Computed values

With DFT-PBEsol, we obtain for tetragonal Al2 Mn4 Ta1 Ti1 in P4/mmm an energy of mixing from TiMn2Al and TaMn2Al in the Fm-3m structure of 0.464 meV/atom.